Calculated properties

At the DFT-LDA level, CaHfO3 with the perovskite structure ((111) film, +2% epitaxial strain, P21/c structure, pseudocubic cell with a ≤ b ≤ c) (remark: the same calculation in r2SCAN+rVV10 missed its lab check; r2SCAN+rVV10 missed a lab check of how strain shifts anatase's soft mode) shows a soft TO mode frequency for E ∥ a of 181 1/cm, a soft-mode frequency (E ∥ b) of 181 1/cm, a soft phonon frequency for polarization along c of 83 1/cm, an a-axis soft-mode contribution normalized to the a-axis ionic dielectric constant of 0.19, a fraction of the b-axis ionic permittivity due to the soft mode of 0.19 and a c-axis soft-mode contribution normalized to the c-axis ionic dielectric constant of 0.37.

According to DFT-LDA, anatase TiO2 with 2 Ga for Ti and 1 O vacancy in 8 formula units (lowest arrangement found, stress-free, space group C2/m, the ideal anatase cell's axes a ≤ b) (remark: the same calculation in r2SCAN+rVV10 missed its lab check; the anatase cell is probably only metastable) has a soft TO mode frequency for E ∥ a of 299 1/cm, a soft-mode frequency (E ∥ b) of 203 1/cm, a soft phonon frequency for polarization along c of 321 1/cm, an a-axis soft-mode contribution normalized to the a-axis ionic dielectric constant of 0.26, a fraction of the b-axis ionic permittivity due to the soft mode of 0.10 and a c-axis soft-mode contribution normalized to the c-axis ionic dielectric constant of 0.15.